{"compound": "MgPd2As", "space_group": "Pnma", "system": "(100) surface", "method": "r2SCAN", "workfunction [eV]": 4.0}
{"compound": "Be3 N4 W1", "space_group": "#31", "method": "r2SCAN+rVV10", "atomic volume [Å3/atom]": 9}
{"compound": "Ge3 Mo1 Nb4", "space_group": "#140", "method": "r2SCAN", "atomic volume [Å3/atom]": 16}
{"compound": "F1 Li3 Te1", "space_group": "#221", "method": "r2SCAN", "formation energy [eV/atom]": -1.9}
{"compound": "Co1 Fe6 Ge1", "space_group": "#166", "method": "r2SCAN", "magnetic moment per atom [μ_B/atom]": 2.2}
{"compound": "HfV26C27", "space_group": "Fm-3m", "method": "r2SCAN", "G [GPa]": 220, "elastic modulus (E) [GPa]": 536}
{"compound": "WMo3", "space_group": "Fm-3m", "method": "r2SCAN", "magnetic moment per atom [μ_B/atom]": 0.0}
{"compound": "CuMg4O5", "space_group": "P-1", "system": "(110) surface", "method": "r2SCAN+U", "surface formation energy [J/m²]": 0.8}